Task: estimate the r2SCAN+rVV10 shifted to the HSE06 gap result for InSiS3 (C2/m).
Answer: refractive index extrapolated to infinite wavelength 2.58, electronic dielectric constant 6.65, refractive index n (λ = 589 nm) 2.79, birefringence Δn at long wavelengths 0.094, birefringence at 589 nm 0.196 and direct absorption onset at α = 1 μm⁻¹ 2.72 eV

Task: estimate the r2SCAN shifted to the HSE06 gap result for Sr2EuV2O8 (R-3m).
Answer: refractive index extrapolated to infinite wavelength 2.15, electronic dielectric constant 4.61, refractive index n (λ = 589 nm) 1.92, birefringence Δn at long wavelengths 0.127, birefringence at 589 nm 0.063 and direct absorption onset at α = 1 μm⁻¹ 1.65 eV